First-principles data

## monoclinic Fe3PtPd3Ni5 (Pm), neutral Ni antisite on the Pd site (next to 4 Fe, 3 Ni, 3 Pd and 2 Pt), 24-atom simulation cell, with respect to the elemental phases
MACE-MPA-0 (machine-learned potential) results
formation energy: 0.0 eV

## orthorhombic ZrNb2C2 (Immm)
HSEsol results
calculated band gap: 0.0 eV

## tetragonal CsKCa2Sb2 (P4mm)
PBEsol results
electron effective mass: 0.60 m_e

## UAsSb (P4/nmm), Sn substituting for As, 1 in 8
PBEsol results
lattice constant a: 4.112 Å
lattice constant c: 8.211 Å
mean distance from the doped site to its 5 nearest neighbours: 2.943 Å
change in volume per atom: 1.572 %

## tetragonal Rb2CaCl2I2 (100) (I4/mmm), 5.3 Å thick layer
r2SCAN results
calculated smallest direct gap: 4.747 eV

## orthorhombic In3AsS2 (100) (Immm), 7.9 Å thick layer
r2SCAN+SOC results
remark: doubtful
work function: 4.6 eV

## NbRu2Al (Fm-3m), Ca substituting for Nb, 1 in 8
OFR2 results
substitution energy: 3.1 eV

## rhombohedral Y6ScAlN8 (R-3m)
B3LYP results
calculated widest gap near the Fermi level: 1.625 eV
calculated gap between filled and empty levels: 1.625 eV

## trigonal TiMoSe3Te (P3m1), neutral Te antisite on the Se site (site 3 of 3), 24-atom simulation cell, with respect to the elemental phases
LDA results
remark: doubtful: it includes the strain energy of another functional's geometry
formation energy: 0.6 eV

## orthorhombic CuRh2Sn2 (Pmma), neutral Sn self-interstitial, 30-atom simulation cell, with respect to the elemental phases
HSE06 results
remark: doubtful: it includes the strain energy of another functional's geometry
formation energy: 0.7 eV

## tetragonal V7Ru (100) (I4/mmm), 8.4 Å thick layer
HSE12 results
density of states within about 0.2 eV of the Fermi level: 0.644 states/eV per atom

## orthorhombic Ti4Ag5Au (Amm2)
PBEsol results
magnetic moment: 0.2 μB/atom

## monoclinic RbO3 (001) (P2_1/c), 7.4 Å thick layer
EV93 results
electron affinity: 3.0 eV

## Na2ZrCl6 (R-3), sheet, 4 layers
LDA results
ionization potential: 8.1 eV

## tetragonal ZnAl (110) (P4/mmm), 6.0 Å thick layer
r2SCAN results
mean distance to the nearest neighbour: 2.769 Å
distance between the film's outermost nuclei: 4.043 Å
shortest distance between two atoms: 2.757 Å

## LiCu2AgO4 (Pmm2)
r2SCAN results
density: 5.654 g/cm³
mean distance to the nearest neighbour: 1.920 Å
lattice constant a: 2.988 Å
lattice constant b: 5.210 Å
lattice constant c: 5.770 Å
mean distance from Cu to its 4 nearest neighbours: 1.917 Å

## Ga2NP, (110)-oriented film, ≈9-Å-thick layer with the outermost P substituted by Sb, indices in the ordered crystal's lattice basis
sX-LDA results
calculated smallest direct gap: 1.908 eV

## orthorhombic Au2Ag7Sn3 (Amm2), Li at the Au position, 1/6 substitution
PBEsol results
substitution energy: -0.7 eV

## Li2AlGaSe4 (P-42m)
r2SCAN results
energy of mixing from LiGaSe2 and LiAlSe2 in the P-4m2 structure: 0.846 meV/atom

## tetragonal CaAl2Te4 (100) (I422), 12.0 Å thick layer
HSE06 results
calculated band gap: 2.5 eV

## ilmenite NiTiO3 (R-3), Cu substituting for Ni, 12.5% Cu
TM results
remark: not the ground state; doubtful: the moment doesn't fit the electron count, so bands are partly filled on this k-mesh
net spin moment of the cell: 13.96 μB
largest spin moment on one atom: 1.596 μB

## monoclinic Ca2BiF (001) (P2_1/c), 13.8 Å thick layer
r2SCAN results
ionization potential: 3.5 eV

## monoclinic TaW3Se5Te3 (Pm), neutral vacancy on the Te sublattice (next to 3 W), 24-atom supercell
r2SCAN+rVV10 results
density of states within about 0.4 eV of the Fermi level: 0.321 states/eV per atom

## Ba2SbAs3P2 (P1)
r2SCAN results
formation energy: -0.7 eV/atom